First-principles data

r²SCAN run on Sn2Si6C7Ge [Cm], neutral Ge-on-Sn antisite (site 1 of 2), 32-atom cell finished: average nearest-neighbor outward relaxation at the defect site = -0.126 angstrom, maximum atomic displacement in the host lattice = 0.163 angstrom
SevenNet-0 (machine-learned potential) run on O8 Sc2 V3 [C2/m, #12] finished: arithmetic mean of the Voigt and Reuss shear moduli = 37.69 GPa, E_VRH = 104.6 GPa, isotropic Poisson ratio (VRH) = 0.387, polycrystalline longitudinal sound velocity = 7.036 km s⁻¹, isotropic aggregate V_S = 3.017 km s⁻¹, Θ_D (elastic) = 450.5 K